At the ωB97M-V/C-PCM//B3LYP-D4 level, the cleavage of the Si–N bond of the silicon nitride cluster model Si(OH)₃-NHSiH₃ by HF in aqueous solution (explicit solvation by 6 further H2O, 1 mol dm⁻³ etchant, by an associative mechanism) (remark: this method missed its lab check; ωB97M-V's Si-N barriers are far below those from measured etch rates) shows an overall free-energy barrier ΔG‡ (25 °C, largest climb from the reactants or any earlier minimum) of 51.2 kJ mol⁻¹ and a base-10 logarithm of the per-bond Eyring rate in s⁻¹ at 25 °C and an etchant concentration of 1 mol L⁻¹ of 3.8.

At the LC-ωPBE-D3(BJ)/SMD//B3LYP-D4 level, hydrolysis of the Si–Si bond in the SiGe cluster model SiF₃-Si(GeH₃)₃ in aqueous solution (microsolvated by 3 additional waters, in pure water, associative channel, not the lowest located) (remark: this method missed its lab check) shows an overall free-energy barrier ΔG‡ (25 °C, largest climb from the reactants or any earlier minimum) of 96.4 kJ mol⁻¹.

At the r2SCAN-D4/SMD//B3LYP-D4 level, the aqueous cleavage of the Si-Si bond of SiF3-SiH2F (a cluster model of silicon) by water (3 further explicit waters, in pure water, associative path) (remark: this method missed its lab check) shows an overall free-energy barrier ΔG‡ (25 °C, largest climb from the reactants or any earlier minimum) of 83.6 kJ mol⁻¹ and a base-10 logarithm of the per-bond Eyring rate (s⁻¹) in neat water at 25 °C of -1.9.

At the PBE0-D3(BJ)/SMD//B3LYP-D4 level, the aqueous-phase Si-O bond-breaking reaction between the H₂PO₄⁻ anion and Si(OH)₂F-OH (explicit solvation by 3 further H2O, 1 mol dm⁻³ etchant, by an associative mechanism) (remark: this method missed its lab check) shows an overall free-energy barrier ΔG‡ (25 °C, largest climb from the reactants or any earlier minimum) of 35.1 kJ mol⁻¹ and a base-10 logarithm of the per-bond Eyring rate in s⁻¹ at 25 °C and an etchant concentration of 1 mol L⁻¹ of 6.6.